## tetragonal Pt2SrZr in P4/mmm, (110) facet, 4.8 Å film
HISS results
density of states within about 0.2 eV of the Fermi level: 0.453 states/eV per atom

## tetragonal Ag3Te2 in P-421m, (001) facet, 15.4 Å film
MS-B86bl results
density of states within about 0.2 eV of the Fermi level: 0.687 states/eV per atom

## BaCoMnP2, slab model of the (100) surface, about 8 Å thick, with Cu for the outermost Mn
DFT-r2SCAN results
remark: doubtful
density of states within about 0.2 eV of the Fermi level: 0.439 states/eV per atom
spin polarisation near the Fermi level: -36.89 %
largest spin moment on one atom: 2.985 μB

## Y6CSe5 in C2/m, (010) surface, 17.8 Å film
DFT-r2SCAN results
density of states within about 0.2 eV of the Fermi level: 0.537 states/eV per atom